{"compound": "(100) LiF", "system": "reaction Li* + F* + 2 PEt3(g) → Li vacancy + LiF(PEt3)2(g) at a top Li atom (originally bonded to 5 F), 1.18 nm² slab cell", "method": "RPBE//r2SCAN+rVV10", "remark": "not checked against measurements", "overall reaction energy per atom removed [eV]": 2.30}
{"compound": "aqueous [Fe(C2H4NO2)2(H2O)2] complex", "system": "octahedral, quintet, ligand bound by 2 amine N and 2 carboxyl O; ligand, in any protonation state: glycinate", "method": "B3LYP-D4/C-PCM with 12 explicit outer waters", "remark": "a structure keeps a stray imaginary mode", "mean bond length from Fe to the ligand's carboxyl O [Å]": 2.153, "mean bond length from Fe to the ligand's amine N [Å]": 2.200, "mean bond length from Fe to water [Å]": 2.203, "number of hydrogen bonds donated to the outer waters": 6, "number of hydrogen bonds accepted from the outer waters": 6}
{"compound": "Lu-substituted Pbca Hf0.5Zr0.5O2 (antipolar orthorhombic), Lu/(all cations) = 6.25%, compensating O vacancy site fraction = 1.56%", "system": "lattice-matched to the polar phase's (111) plane under 0% biaxial strain, own minimum-energy orientation, cation disorder from a single Hf15Zr15Lu2O63 SQS", "method": "r2SCAN+rVV10", "remark": "not checked against measurements", "energy relative to the polar Pca21 film [meV per formula unit]": -13.5}
{"compound": "W on Hf's site near the interface of monoclinic HfO2(001) on amorphous SiO2", "system": "1.1 Å into the monoclinic HfO2 from interface 2, at a site bonded to 7 O, Fermi level at the VBM of monoclinic HfO2, against bcc W and hcp Hf", "method": "HISS", "remark": "one site in one model; includes a wider rearrangement of the stack; a hybrid's energy for a metal is a doubtful reference; not checked against measurements", "formation energy (charge -2) [eV]": 18.43, "formation energy (charge -3) [eV]": 24.83}
{"compound": "Si substituting for Co at the coincidence interface of B20 CoSi(001) with Ta-terminated WC-type TaN(0001)", "system": "substituting on the most open Co site, one antisite atom per 1.54 nm², matched at 8:21 surface cells, rotated by 0°, TaN strained by -0.5% and -1.5%", "method": "r²SCAN", "remark": "not checked against measurements; an idealized interface, with no sites tried inside the TaN; r2SCAN probably overstates its magnetism; the host has moments that may be an artifact; the interface was relaxed in a higher electronic state", "segregation energy from a substitutional site in bulk CoSi (negative if bound) [eV]": -1.10}
{"compound": "uncovered Pt(111) surface", "system": "reaction BH3 → BH2* + H* (dissociative adsorption), in-plane supercell area 1.07 nm²", "method": "rev-vdW-DF2//r2SCAN+rVV10", "remark": "not checked against measurements; its electronic state is in doubt; other bonds change too", "reaction energy (from the separated reactants to the product) [eV]": -2.82}
{"compound": "Mo (molybdenum)", "space_group": "Im-3m, #229", "system": "random distribution of Ge on the Mo sublattice, 6.0 for every 100 atomic sites of the perfect crystal", "method": "PBEsol", "density of states at the Fermi level [states/(eV atom)]": 0.58}
{"compound": "perovskite BaTiO3 with 4 K for Ba and 4 Nb for Ti in 8 formula units", "system": "one quasi-random cell, stress-free, space group Cc, pseudocubic axes a ≤ b ≤ c, single domain at 0 K and fixed strain", "method": "r2SCAN+rVV10 with PBEsol's Born charges and ε∞", "remark": "this method missed its lab check; the cell is polar, so this may be a frozen ferroelectric's response", "permittivity between fields of ±1 MV/cm (along c)": 110, "polarization induced by 1 MV/cm (along c, in the stiffer sense) [μC/cm²]": 9.09, "energy density stored at 1 MV/cm (along c, in the stiffer sense) [J/cm³]": 3.80, "polarization induced by 1 MV/cm (along c, in the softer sense) [μC/cm²]": 10.16, "energy density stored at 1 MV/cm (along c, in the softer sense) [J/cm³]": 3.63}
{"compound": "Al7BN8", "space_group": "Cm, #8", "system": "Bi at the B position, chemically ordered alloy", "method": "r²SCAN", "remark": "this charge state isn't settled", "distance from the Bi atom to its nearest neighbour, N (charge -4) [Å]": 2.28, "displacement of the Bi atom from the lattice site (charge -4) [Å]": 0.04}
{"compound": "TiTaN2", "space_group": "I41/amd, #141", "system": "Ga diffusion via vacancies, ordered compound, not a random alloy, X_N–V_N pair (X = migrating atom)", "method": "PBEsol on r2SCAN geometries", "remark": "the same calculation in r2SCAN missed its lab check", "activation energy of diffusion at a fixed vacancy concentration [eV]": 2.06}
{"compound": "Mo-site-doped 2H-MoSe2 (P63/mmc) with an atomic ratio Tc/(Mo + Tc) of 4.17% (6.7×10²⁰ cm⁻³)", "system": "bulk layered, fixed cell of the undoped crystal (r2SCAN+rVV10), periodic neutral dopants, C2v site, SOC excluded", "method": "TASK on r2SCAN+rVV10 geometries", "remark": "not checked against measurements; another form is close in energy, and other methods may prefer it; the conduction band edge is ill-defined", "shift on doping of the lowest level into which the conduction band edge splits (minority spin) [eV]": -0.136, "spectral weight of the lowest level into which the conduction band edge splits (minority spin) [%]": 26, "shift on doping of the second-lowest level into which the conduction band edge splits (minority spin) [eV]": -0.035, "spectral weight of the second-lowest level into which the conduction band edge splits (minority spin) [%]": 24, "shift on doping of the third-lowest level into which the conduction band edge splits (minority spin) [eV]": 0.057, "spectral weight of the third-lowest level into which the conduction band edge splits (minority spin) [%]": 42}
{"compound": "H-transfer step from adsorbed SiHCl3 to the Rh(100) surface, SiHCl3* → SiCl3* + H*", "method": "r2SCAN+rVV10//rev-vdW-DF2", "remark": "not checked against measurements", "reaction energy (each species adsorbed separately) [eV]": -2.08}
{"compound": "transition structure for forming AlF2 and GeH3F from AlF3 and GeH3 by gas-phase abstraction", "system": "on the doublet potential energy surface", "method": "ωB97X-D3(BJ)", "magnitude of the imaginary frequency [cm-1]": 88, "Al-Ge distance (additional bond between the two reactants) [Å]": 3.01, "Al-Ge Mayer bond order (additional bond between the two reactants)": 0.30, "total Hirshfeld charge on the first reactant's atoms [e]": -0.33, "net spin population on the first reactant's atoms": 0.79}
{"compound": "MoCl5* → MoCl4* + Cl* on the Mo/Si-terminated (110) surface of tetragonal MoSi2", "method": "rev-vdW-DF2", "remark": "this method missed its lab check", "activation barrier from the adsorbed reactant [eV]": 0.42, "energy of the transition state relative to the gas-phase reactant [eV]": -5.38}
{"compound": "amorphous In-Ga-Zn-O (In:Ga:Zn = 3:2:1)", "system": "Ga atom (neighbours O at 1.86, 1.87 and 1.88 Å; H at 1.57 Å; nearest metal Zn at 3.15 Å; 1.57 Å from the defect) at an O vacancy with one H 3.5 Å away (charge -1; as H on metal; the missing O was bonded to 1 Ga and 3 Zn; the metals nearest to the vacant site are Zn at 1.5 Å, Ga at 1.7 Å, Zn at 2.0 Å, In at 3.3 Å and Ga at 3.5 Å)", "method": "LAK on r2SCAN geometries", "remark": "such values missed their lab check; a learned potential made the glass; metals trap two of the electrons, and in HSE06 such forms are almost never as stable as charge +1", "quadrupole coupling C_Q of ⁷¹Ga [MHz]": -14.8, "field-gradient asymmetry η": 0.78}
{"compound": "Si(100)-(2×1), with one H on each dimer atom", "system": "reaction Si-H* + Ni(iPr-amd)2 → Si-Ni(iPr-amd)* + HiPr-amd (ligand exchange on a hydrogen-ended surface; iPr-amd = N,N'-diisopropylacetamidinato), 1.18 nm² cell", "method": "r2SCAN+rVV10", "length of the new Ni-Si bond in the product [Å]": 2.26}